First-principles data

At the DFT (PBEsol) level, a neutral Co_Fe center in CoFe (P2_1/m, #11) (32 atoms/cell) shows a density of states within about 0.4 eV of the Fermi level of 0.979 states/eV per atom, a spin polarisation near the Fermi level of -56.57 %, a net spin moment of the cell of 67.72 μB and a largest spin moment on one atom of 2.578 μB. According to DFT (PBEsol), Ni3Ag3Al2 (Pmm2, #25) has a density of states within about 0.4 eV of the Fermi level of 0.603 states/eV per atom. At the DFT (PBE) level, an As_Si center (next to 4 Co) in Co2NiSi6 (P-3m1, #164) (1 in every 24 substituted) shows a density of states within about 0.4 eV of the Fermi level of 0.239 states/eV per atom. At the r2SCAN meta-GGA level, TiVS2Se2 (P3m1, #156) shows a density of states within about 0.4 eV of the Fermi level of 0.228 states/eV per atom, a spin polarisation near the Fermi level of 2.36 % and a largest spin moment on one atom of 1.057 μB. According to GFN1-xTB (tight binding), TiMoS4 (P-6m2, #187) (remark: doubtful: it relaxed to a cell whose proportions differ from the given one's by over 8%) has a density of states within about 0.4 eV of the Fermi level of 0.377 states/eV per atom. At the r2SCAN meta-GGA level, hexagonal close-packed aluminum shows a density of states within about 0.4 eV of the Fermi level of 0.384 states/eV per atom. At the r2SCAN meta-GGA level, an As_Fe center in Co3NiFe8 (Pm-3m, #221) (1 in every 16 substituted) shows a density of states within about 0.4 eV of the Fermi level of 0.513 states/eV per atom, a spin polarisation near the Fermi level of -48.67 %, a net spin moment of the cell of 53.67 μB and a largest spin moment on one atom of 3.004 μB. At the r2SCAN+rVV10 level, a Zn_Al center (next to 3 Al and 11 Li) in Li5Al4 (C2/m, #12) (1 in every 32 substituted) shows a density of states within about 0.4 eV of the Fermi level of 0.152 states/eV per atom. At the DFT (PBEsol) level, NbV2WSi8 (Pmmm) shows a density of states within about 0.4 eV of the Fermi level of 0.344 states/eV per atom. According to r2SCAN meta-GGA, layered LiTiO2 has a density of states within about 0.4 eV of the Fermi level of 0.422 states/eV per atom. At the PBE+D3(BJ) level, a neutral Se-on-Pt antisite in 1T-PtSe2 (P-3m1) (27-atom cell) (remark: doubtful) shows a density of states within about 0.4 eV of the Fermi level of 0.329 states/eV per atom. According to r2SCAN meta-GGA, an As_Ge center in WGeSi (C2/m, #12) (1 in every 12 substituted) has a density of states within about 0.4 eV of the Fermi level of 0.171 states/eV per atom. According to vdW-DF-C09, a Te_Se center (site 2 of 6) in TaNbSSe3 (P3m1, #156) (1 in every 18 substituted) (remark: doubtful) has a density of states within about 0.4 eV of the Fermi level of 0.687 states/eV per atom. At the LAK level, a neutral V_Al center (14-fold site) in IrCo2Ni3Al6 (I4/mmm, #139) (24 atoms/cell) shows a density of states within about 0.4 eV of the Fermi level of 0.316 states/eV per atom and a spin polarisation near the Fermi level of 2.24 %. According to r2SCAN meta-GGA, Ta2NbC3 (C2/m) has a density of states within about 0.4 eV of the Fermi level of 0.303 states/eV per atom. At the WC level, orthorhombic TiNiSi (Pnma) shows a density of states within about 0.4 eV of the Fermi level of 0.561 states/eV per atom. At the DFT (PBE) level, Al substituting for Mg in MgAg3 (Cmmm) (1 in 8) shows a density of states within about 0.4 eV of the Fermi level of 0.285 states/eV per atom. According to DFT (PBEsol), a neutral V_N center in InBNSb (R3m, #160) (28 atoms/cell) has a density of states within about 0.4 eV of the Fermi level of 0.154 states/eV per atom. According to SCAN, a neutral F_i center in Hf2S2SeTe (Pm, #6) (24 atoms/cell) has a density of states within about 0.4 eV of the Fermi level of 0.157 states/eV per atom. At the DFT (PBEsol) level, a neutral Ti vacancy in TiTaSi4 (P21/m) (24-atom cell) shows a density of states within about 0.4 eV of the Fermi level of 0.302 states/eV per atom. According to revTPSS, TaNb2Si6 (C222, #21) has a density of states within about 0.4 eV of the Fermi level of 0.313 states/eV per atom. According to MS2, a sheet of CuGaO2 (copper gallium oxide) has a density of states within about 0.4 eV of the Fermi level of 0.303 states/eV per atom. According to DFT (PBE), an Ag_Ir center in IrPtSi2 (P2_1/m, #11) (1 in every 8 substituted) has a density of states within about 0.4 eV of the Fermi level of 0.187 states/eV per atom. At the revPBE level, a Ti_Mo center in CrMoN2 (P6_3/mmc, #194) (doped with 25% titanium) shows a density of states within about 0.4 eV of the Fermi level of 0.579 states/eV per atom. According to DFT (PBEsol), a P_C center in Hf2CN (R-3m, #166) (1 in every 7 substituted) has a density of states within about 0.4 eV of the Fermi level of 0.226 states/eV per atom. At the DFT (PBEsol) level, a N_O center (next to 2 Ti) in Ba2TiNbO6 (Cmmm, #65) (1 in every 18 substituted) shows a density of states within about 0.4 eV of the Fermi level of 0.181 states/eV per atom. According to r2SCAN+D3(BJ), a Nb_Hf center in HfZrSe2Te2 (P-3m1, #164) (1 in every 4 substituted) (remark: doubtful) has a density of states within about 0.4 eV of the Fermi level of 0.300 states/eV per atom. At the RPBE level, a neutral V_Na center (site 2 of 2) in Na5C3N6 (Im-3m, #229) (28 atoms/cell) (remark: doubtful: the average over energy may be far from the value at the Fermi level itself, and can even change the other way) shows a density of states within about 0.4 eV of the Fermi level of 0.513 states/eV per atom. At the r2SCAN meta-GGA level, C substituting for B in AlB2-type VB2 (P6/mmm) (1 in 16) shows a density of states within about 0.4 eV of the Fermi level of 0.409 states/eV per atom. At the MS2 level, a neutral Ti_Ga center in Ti2GaAs3 (P-6m2, #187) (24 atoms/cell) shows a density of states within about 0.4 eV of the Fermi level of 0.667 states/eV per atom. According to DFT (PBE), MoSi2C3 (P3m1) has a density of states within about 0.4 eV of the Fermi level of 0.339 states/eV per atom. According to DFT-LDA, NiIr3 (Pm-3m) has a density of states within about 0.4 eV of the Fermi level of 1.436 states/eV per atom, a spin polarisation near the Fermi level of -1.69 %, a largest spin moment on one atom of 0.527 μB and an energy of mixing from Ir and Ni in the Fm-3m structure of 111.9 meV/atom.